Compound	Case	Method	Remark	Transition-state H–C distance (reacting atoms) [Å]	Transition-state Ru–O distance (reacting atoms) [Å]	Transition-state O–H distance (reacting atoms) [Å]	Transition-state Ru–C distance (reacting atoms) [Å]
a-SiO2 with a surface OH coverage of 4.1 per nm²	reaction O-H* + Ru(tmm)(CO)3 → O-Ru(CO)3(tmm·H)* (Ru(tmm)(CO)3 = tricarbonyl(trimethylenemethane)ruthenium) at a full inhibitor layer of benzotriazole (bound by benzotriazole + OH* → C6H4N3* + H2O; 2.1 per nm²), less one molecule per cell,, 1.45 nm² cell	r2SCAN+rVV10	one patch of a glass that a learned potential made; the reference layer relaxed to a lower form; the slab has a lower form	1.97	2.69	0.98	3.13